At the r2SCAN shifted to the HSE06 gap + SOC level, K3Sr2PaTe6 (potassium strontium protactinium telluride) in No. 12 shows a theoretical absorption edge offset above E_g of 0.03 eV, a photon energy hν at the 10 per micron onset of direct absorption of 2.48 eV, an absorption coefficient at 589 nm from direct transitions of 0.00 per μm and a maximum theoretical PV efficiency for a 0.5-micrometer-thick absorber (direct absorption only) of 18.9 %.